Crystal & Symmetry & System & Functional & Remark & Result \\
\hline
isolated system of one neutral lithium atom and one neutral fluorine atom & - & lowest-energy state found, with respect to the isolated atoms & scalar-relativistic LDA & not checked against measurements & potential energy of interaction with the atoms 0.25 Å apart 431.4 eV; potential energy of interaction with the atoms 0.3 Å apart 283.4 eV; potential energy of interaction with the atoms 0.35 Å apart 194.3 eV; potential energy of interaction with the atoms 0.4 Å apart 138.7 eV; potential energy of interaction with the atoms 0.45 Å apart 103.1 eV; potential energy of interaction with the atoms 0.5 Å apart 79.51 eV \\
reaction BCl$_{3}$(PH$_{3}$)(g) → BCl$_{2}$(PH$_{3}$)(g) + Cl(g) & - & - & B2GP-PLYP-D3(BJ)//ωB97X-D3(BJ) & not checked against measurements & BDE(0 K) 4.41 eV \\
solid Co(cod)(C5H5) & - & P21/c molecular crystal with 4 formula units in the primitive unit cell & rev-vdW-DF2 & this method missed its lab check on differences between like compounds; melting and decomposition are ignored; this method overstates metal-organics' vapor pressures, on average over tenfold; a very soft mode may overstate the entropy and pressure; this functional's sublimation energies depend on the pseudopotentials & common logarithm of the equilibrium vapor pressure in Pa at 25 °C -1.3; common logarithm of the equilibrium vapor pressure in Pa at 50 °C 0.0; common logarithm of the equilibrium vapor pressure in Pa at 100 °C 2.1; common logarithm of the equilibrium vapor pressure in Pa at 150 °C 3.7; T$_{subl}$ at p$_{sat}$ = 1 Torr 373 K \\
non-crystalline In–Ga–Zn oxide with [In]:[Ga]:[Zn] = 3:2:1 & - & O atom (neighbours Ga at 1.86 Å (which has 4 O), In at 2.13 Å (4 O), In at 2.44 Å (6 O), In at 2.44 Å (6 O); 2.93 Å from the defect) at an O vacancy (charge +1; the missing O was bonded to 3 In and 1 Ga; nearest metals In at 1.9 Å, In at 2.3 Å, In at 2.5 Å, Ga at 2.8 Å and In at 3.8 Å) & r2SCAN meta-GGA & not checked against measurements; a learned potential made the glass; it may ionize in a larger cell; this form is never the stable one in HSE06 & ¹⁷O Fermi contact term -49.9 MHz; ¹⁷O hyperfine principal value (smallest in magnitude) -38.7 MHz; principal value of A(¹⁷O) with the second-largest magnitude -39.0 MHz; largest-magnitude ¹⁷O A-tensor principal component -72.1 MHz \\
SiI$_{2}$CH$_{3}$_ads → SiICH$_{3}$_ads + I_ads on silicon-terminated TiSi$_{2}$(111) with the C54 structure & - & - & rev-vdW-DF2 & - & d(Si–I) at the transition state for the bond being cleaved 3.30 Å; modulus of the imaginary harmonic frequency of the transition structure on a rigid slab 27 cm^-1; transition-state net Bader charge of the adsorbate -0.48 e; zero-point energy contribution to the forward activation barrier -0.02 eV \\
H2S adsorbed on bare MgO(100) & - & coverage 0.71 per nm², intact & RPBE-D3//r2SCAN+rVV10 & not checked against measurements; at best metastable, as a reacted form is lower in r2SCAN+rVV10 & E$_{slab}$+ads − E$_{slab}$ − E$_{ads}$,free -0.41 eV \\
gas-phase ion-pair formation e⁻ + Ti(SMe)4 → Ti(SMe)3⁺ + SMe⁻ + e⁻ & - & - & ωB97M-V//ωB97X-D3(BJ) & not checked against measurements & thermodynamic energy threshold E$_{thr}$ at 0 K 8.08 eV \\
Si dangling bond (backed by three C) with added OH near the interface of SiO2 on the polar faces of 4H-SiC & - & depth 0.8 Å in the 4H-SiC, SiO$_{2}$ on Si-face (0001), interface 1 & HSE06 hybrid DFT & one site in one model; shallow levels aren't counted; a lower structure may be missing & charge state stable throughout the bandgap of 4H-SiC 0.00 e \\
R3m InGaZnO$_{4}$ with 25% of the Zn atoms replaced by Hf (3.1×10²¹ cm⁻³) & - & crystalline, separate Ga and Zn layers, periodic dopants (q = 0), undoped r2SCAN cell, w/o SOC & r2SCAN meta-GGA & not checked against measurements & Fermi-surface band velocity as a fraction of the undoped band's, corrected for folding by the dopant superlattice 0.98; fraction of spectral weight remaining in the unfolded band at the Fermi surface (FS) 92 %; fraction of the band's weight on hafnium at the Fermi surface 2.5 %; contribution of the replaced host atom to the band at the Fermi surface before doping 1.9 % \\
aminated m-HfO$_{2}$(001) with 3.8 bridging NH$_{2}$ and 3.8 bridging OH per nm² & - & etch step *Hf + *OH + HI(g) → *Hf-I + H2O(g) (HI turning OH into H2O), simulation cell with a 1.06 nm² cross-section parallel to the surface & r2SCAN+rVV10 & the surface is metastable, as it has a lower form & hafnium-iodine distance in the transition-state geometry, for the bond that forms 4.07 Å; oxygen-hydrogen distance in the transition-state geometry, for the bond that forms 1.37 Å; iodine-hydrogen distance in the transition-state geometry, for the bond that breaks 1.81 Å; O-Hf distance at the transition state, a bond that the reaction breaks, shorter of two 2.20 Å; O-Hf distance at the transition state, a bond that the reaction breaks, longer of two 2.28 Å; lower bound on ν‡, the imaginary frequency at the saddle point 379 cm^-1 \\
W(110) (clean surface) & - & C atom (bonded to O and 2 C, and to W of the surface) of intact adsorbed acetone, coverage = 0.88/nm2 & PBEsol ΔSCF on r2SCAN+rVV10 geometries & its lab check passed, but had no case like this & C 1s core-level binding energy (CLBE, Fermi-level reference, aligned to one measured peak) 285.27 eV \\
cubic RuAl & Pm$\bar{3}$m, No. 221 & free-standing [100] nanowire (d = 0.82 nm), wire stoichiometry Al$_{6}$Ru$_{6}$, 12 atoms in the 1D unit cell, temperature 300 K, axial current flow & RPBE on rescaled r2SCAN geometries & not checked against measurements; functionals differ widely on its moments & conductance in the ballistic limit 7.92 G₀; area-normalized ballistic conductance 1.12 ×10¹⁵ S/m²; ballistic conductance per area normalized to the bulk value 0.904; relative conductivity σ/σ$_{bulk}$ (constant-τ approximation, same τ for both) 0.738; G↑/(G↑ + G↓) in the ballistic limit (↑ = majority spin) 54 % \\